Computed values

compound, space group, theory, calculated band gap [eV]
RbMg₄P₃, P4/mmm, HSE03, 1.79